compound	space group	case	method	remark	result
gas-phase dissociative ionization e⁻ + SiMe2F → SiMeF + CH3⁺ + 2 e⁻	-	-	ωB97M-V//ωB97X-D3(BJ)	not checked against measurements	thermochemical threshold Eth(0 K) 11.95 eV
interstitial oxygen in amorphous indium gallium zinc oxide (In:Ga:Zn = 1:1:2)	-	at a site where it rests at charge 0 as a peroxide ion, with O bonded to Ga at 1.90 Å, In at 2.47 Å, and O bonded to Ga at 1.89 Å, Zn at 2.03 Å, Fermi level at the conduction band minimum, against ½O2	HSE06 hybrid DFT	a learned potential made the glass; not checked against measurements, and a related check on crystals missed; a single hole may be bound too weakly; one site in one model; a lower form of another sort isn't counted	defect formation energy E^f[X^q] for q = -1 1.06 eV
the gas-phase dissociative ionization e⁻ + GeMeCl3 → GeMeCl2⁺ + Cl + 2 e⁻	-	-	r2SCAN-D4//ωB97X-D3(BJ)	not checked against measurements	thermochemical threshold Eth(0 K) 11.69 eV
gaseous CMe⁻	-	triplet, anion of: methylcarbon	ωB97X-D3(BJ)	-	Hirshfeld charge of the carbon centre -0.71 e; sum of Hirshfeld atomic charges over the CH3 ligand -0.29 e; Hirshfeld spin population on the central C atom 1.65; Hirshfeld spin population ρs(CH₃) 0.35
Be4B	P4/nmm, no. 129	r2SCAN structure	PBEsol + Boltzmann transport with a constant mean free path	the same calculation in r2SCAN missed its lab check; so anisotropic that a polycrystal's value can lie far from the mean	effective carrier density derived from the magnitude of the averaged Hall coefficient at 295 K 8.88 ×10²² cm⁻³; carrier Hall mobility normalised to a mean free path of 1 nm at 295 K 0.500 cm²/Vs
gas-phase ion-pair formation e⁻ + SiH(NEt2) → Si(NEt2)⁺ + H⁻ + e⁻	-	-	ωB97M-V//ωB97X-D3(BJ)	not checked against measurements	thermochemical threshold Eth(0 K) 8.39 eV
dimerized Ge(100)-(2×1) with one terminal Ge-H bond per dimer atom	-	etch step (*Ge)2(*GeH)GeH + H(g) → (*Ge)2GeH2 + *GeH• (H• breaking the Ge-Ge dimer bond), 1.28 nm² cell	r2SCAN+rVV10	this method missed its lab check on barriers; for an etchant aimed at that atom, though a free one may go elsewhere; no saddle was found; semilocal DFT tends to lower or remove radicals' barriers	activation energy Ea referenced to the path's starting point 0.00 eV
free-standing wz-ZnO(10-10) (bulk space group P6_3mc, thickness of 6 cation layers)	-	2×1 cell, with 1 × (O replaced by 2 Cl) on each face per 34 Å² cell	r2SCAN+rVV10	not checked against measurements	E_surf (mean of both faces, relative to the crystal and free HCl and H2O at 0 K) 0.13 J/m²; energy relative to the bulk wurtzite (P63mc) phase and free HCl and H2O at 0 K 23.3 meV per cation; surface reaction energy for HCl on the bare film, per O swapped for 2 Cl with H2O eliminated (negative if downhill) -2.431 eV; magnitude of the vacuum-level step across the film 0.01 eV; change in ionization potential relative to the bare film (from the bulk VBM, averaged over both surfaces) 0.89 eV
NaCl	Fm-3m, no. 225	cleavage along the (111) plane, cut between atomic planes 1.62 Å apart, with Na outermost on one side and Cl on the other	r2SCAN meta-GGA	-	unrelaxed separation energy at an opening displacement of 0.15 Å 0.028 J/m²; unrelaxed separation energy at an opening displacement of 0.3 Å 0.097 J/m²; unrelaxed separation energy at an opening displacement of 0.45 Å 0.201 J/m²; unrelaxed separation energy at an opening displacement of 0.6 Å 0.332 J/m²; unrelaxed separation energy at an opening displacement of 0.8 Å 0.536 J/m²; unrelaxed separation energy at an opening displacement of 1.05 Å 0.823 J/m²
reaction in which H2O2 in water oxidizes the aluminum–antimony bond of the AlSb model cluster Al(OH)2(H2O)-SbH2	-	3 further explicit waters, etchant at 1 mol/L, multistep oxidation	ωB97M-V/SMD//B3LYP-D4	this method missed its lab check; the metal has fewer neighbors than in many solids, so may react far more easily than its film; the metal may hold too few waters; ωB97M-V's barriers on metals are below measured ones	contribution of the gas-phase electronic energy to Δ‡G at T = 25 °C 114.3 kJ mol⁻¹; implicit solvation contribution to the free energy barrier at 25 °C -70.6 kJ mol⁻¹; ΔZPVE term in ΔG‡ (25 °C) -1.4 kJ mol⁻¹; thermal enthalpy term ΔH‡_therm of the Gibbs energy of activation at 25 °C -1.9 kJ mol⁻¹; −TΔS contribution to ΔG‡ at 25 °C 7.3 kJ mol⁻¹
RuTi	Pm-3m, no. 221	Ru-site Co	PBEsol on r2SCAN geometries	-	magnetic moment on the Co atom 0.36 μB
amorphous Al2O3 with 7.2 OH per nm²	-	N atom (bonded to 2 C, and to Al of the surface) of intact adsorbed pyridine, coverage 0.90 per nm²	HSE06 ΔSCF on r2SCAN+rVV10 geometries	not checked against measurements; one small patch, and a learned potential made the glass; the surface is metastable, as it has a lower form	core-level N 1s binding-energy shift (relative to N bonded to 2 C in gaseous pyridine) 0.99 eV
amorphous InGaZnO4 with 6.9 OH per nm²	-	intact adsorbed aniline, coverage 0.86 per nm²	r2SCAN on r2SCAN+rVV10 geometries	one small patch, and a learned potential made the glass; the surface is metastable, as it has a lower form	vacuum level with the adsorbate relative to that of the adsorbate-free surface -0.52 eV
clean 2×1-reconstructed Si(001) surface	-	band of the antisymmetric Si-Cl stretch of Cl bonded to Si (one mode per cell) at the reacting site after the step SiH2Cl2(g) → SiHCl2* + H* (at neighbouring atoms of two dimers in one row (bare Ge and bare Ge)), 2.4 nm² cell	rev-vdW-DF2	the product may have lower forms	average interatomic distance in the bonds that stretch 2.068 Å
a single Al adatom on bare θ-TaN(0001), ending in Ta	-	-	r2SCAN+rVV10	this method missed its lab check on metal adatoms; the program warned about an electronic state; the slab's magnetism may be an artefact	energy of adsorption from the free atom (negative for stable adsorption) -4.177 eV
CH3NH* dissociation to CH3* and NH* on the silicon-terminated hexagonal MoSi2(10-11) surface	-	-	harmonic transition-state theory on r2SCAN+rVV10//rev-vdW-DF2	the same calculation in rev-vdW-DF2 missed its lab check on barriers	log₁₀ of the forward rate constant kf (s⁻¹) at 200 °C -11.8; log₁₀ of the forward rate constant kf (s⁻¹) at 300 °C -7.3; log₁₀ of the forward rate constant kf (s⁻¹) at 400 °C -4.1; log10 of the backward rate constant in site⁻¹ s⁻¹ at 300 °C and unit coverages -11.9
intermediate in the gas-phase formation of MoClF5 and BCl2F from MoF6 and BCl3 via ligand exchange	-	singlet, with both the old and the new bonds	ωB97X-D3(BJ)	-	ΔS(298 K, 1 bar) relative to separated reactants -155.5 J/(mol K); Hirshfeld partial charge summed over the first reactant's atoms 0.12 e
the gas-phase dissociation Ti(OMe)4(OH2) → Ti(OMe)4 + H2O	-	-	PBE0-D3(BJ)//ωB97X-D3(BJ)	not checked against measurements	BDE at 0 K 0.29 eV
Ru (0001), bare	-	reaction Ta(NMe2)5 → Ta(NMe2)4* + NMe2* (Ta(NMe2)5 = pentakis(dimethylamido)tantalum) at a full inhibitor layer of (dimethylamino)trimethylsilane (bound by SiMe3(NMe2) → SiC5H14N* + ½ H2; 1.9 per nm²), less one molecule per cell,, 1.57 nm² cell	optB88-vdW//r2SCAN+rVV10	not checked against measurements; an unconfirmed saddle	apparent activation energy relative to the separated reactants -0.31 eV; transition-state energy relative to the adsorbed state 1.25 eV; transition-state destabilization by the inhibitor (positive if raised), inhibited minus uninhibited surface at their respective best sites 1.23 eV
gaseous FeI2(CO)4	-	name: tetracarbonyldiiodoiron	B2GP-PLYP-D3(BJ)//ωB97X-D3(BJ)	not checked against measurements; spin-contaminated	vertical ionization energy 8.75 eV
isolated Sn⁰–Sb⁰ atom pair	-	lowest electronic state found, spin-unrestricted	scalar-relativistic r2SCAN	-	⟨S²⟩(R = 0.8 Å) 3.76; ⟨S²⟩(R = 0.9 Å) 0.76; ⟨S²⟩(R = 1 Å) 0.75; ⟨S²⟩(R = 1.1 Å) 0.75; ⟨S²⟩(R = 1.2 Å) 0.75; ⟨S²⟩(R = 1.3 Å) 0.75
the gas-phase dissociative electron attachment e⁻ + SiMe(NH2)3 → SiMe(NH2)2⁻ + NH2	-	-	ωB97M-V//ωB97X-D3(BJ)	not checked against measurements	thermochemical threshold Eth(0 K) 4.01 eV
MgO	-	Mg-site Sc, with the pure elements as reservoirs	HSE06 hybrid DFT	a hybrid suits this metal reservoir poorly; not checked against measurements	energy of defect formation with the Fermi level at the gap centre -1.83 eV; stable charge state q at midgap EF 1 e; charge-state +1 formation energy (EF at the VB maximum) -5.10 eV; charge-state 0 formation energy (EF at the VB maximum) 1.16 eV
amorphous SiO2 with 4.1 OH/nm²	-	reaction O-H* + SiMe3(OMe) → O-SiMe3* + MeOH (SiMe3(OMe) = methoxytrimethylsilane), 1.45 nm² cell	HSE06-D3(BJ)//r2SCAN+rVV10	r2SCAN+rVV10 missed its lab check on barriers; one patch of a glass that a learned potential made; the slab has a lower form	transition-state energy relative to the adsorbed state 1.54 eV; apparent activation energy relative to the separated reactants 0.41 eV